First-principles data

Task: estimate the r²SCAN shifted to the HSE06 gap result for PtAgRbF6 in P312.
Answer: photon energy at which the direct absorption coefficient reaches 1 μm⁻¹ 4.35 eV, calculated energy difference ΔE (absorption onset minus band gap) 0.02 eV, photon energy at which the direct absorption coefficient reaches 10 μm⁻¹ 4.39 eV, 589 nm absorption coefficient due to k-conserving transitions 0.00 per μm and ideal PCE at 0.5 μm absorber thickness (direct transitions only) 0.0 %

Task: estimate the r²SCAN+rVV10 result for SnKCl3 in Pnma.
Answer: average partial charge on potassium by Bader partitioning 0.87 e, average partial charge on tin by Bader partitioning 1.28 e and average partial charge on chlorine by Bader partitioning -0.72 e

Q: What does HSE06 give for AlCsP2Se3S4 in C2?
A: The calculated band gap is 3.1 eV.

Task: estimate the r²SCAN+SOC result for C11H12N2S in P-1.
Answer: valence-band spin splitting Δ_v 0.00 meV, valence-band spin-splitting constant 0.00 eV Å, magnitude of the conduction-band spin splitting 0.00 meV and spin-splitting coefficient α for conduction electrons 0.00 eV Å

Q: What does r2SCAN give for AlPtLa in P-62m?
A: The free-carrier plasma frequency is 2.93 eV, the Fermi velocity v_F (rms) is 3.38 ×10⁵ m/s, the ρ_0 × λ is 21.8 ×10⁻¹⁶ Ω m², the lowest plasma frequency ω_p is 2.64 eV, the maximum Drude plasma frequency is 3.45 eV and the resistivity scaling figure of merit ρλ for the best axis is 16.0 ×10⁻¹⁶ Ω m².

Q: What does r2SCAN give for Au2BaSi2 in P4/nmm?
A: The lightness in the CIE L*a*b* color space is 75, the CIELAB a* (+ red, − green) is 4, the colour coordinate b* is 0.00 and the C* is 4.

Q: What does r2SCAN give for Zn9Ni2Y3 in Immm?
A: The yttrium 4d density of states at the Fermi energy per eV per yttrium atom is 1.26, the nickel 3d density of states at the Fermi energy per eV per nickel atom is 0.53 and the zinc 3d density of states at the Fermi energy per eV per zinc atom is 0.013.

Task: estimate the r2SCAN result for Mn5SiB2 in I4/mcm.
Answer: volume dependence of the magnetic moment, ∂ln m/∂ln V 1.67 and modulus of hydrostatic compression 164 GPa

Q: What does r²SCAN+U shifted to the HSE06 gap give for Cu2MnAs2O8 in P-1?
A: The index of refraction at 41° to the a-axis for a wavelength of 589 nm is 2.04, the RI at 589 nm (vibration direction 17° from b) is 2.09 and the refractive index at 589 nm at 47° to the c axis is 2.17.

Q: What does r2SCAN give for Sn2La5Si in Pbam?
A: The total spin moment (SOC included) is 2.69 μB per formula unit.

Q: What does r²SCAN+rVV10 give for Co2NiTe6 in P-31m?
A: The bulk modulus B_0 is 52 GPa.

Task: estimate the r2SCAN result for Zn6AgCo in P-6m2.
Answer: largest sphere-integrated spin magnetic moment 1.54 μB